First-principles data

Q: What does r2SCAN+rVV10 give for a film of β-YSF(0001) on hexagonal In2Se3(10-10)?
A: The work of separation is 0.719 J/m², the shortest distance across is 2.12 Å and the interface dipole is 0.240 eV.